Calculated properties

A (11-20) film of RbBS2 (about 8 Å thick, with Cs for the outermost Rb) was studied in HSE06, where its calculated band gap equals 3.66 eV.

Within HSEsol, Cs4IrO4 (C2/m) (remark: doubtful: the run may have ended in a false, metastable or unconverged electronic or spin state) is found to have a calculated band gap of 1.42 eV.

Fe2Co3PtNi2 (Cmmm) was studied in HSE06 (remark: doubtful: the cell isn't fully relaxed), where its calculated band gap equals 0.00 eV.

Within LDA, monoclinic RuCuBr6 (C2/m, No. 12) is found to have a calculated band gap of 0.00 eV.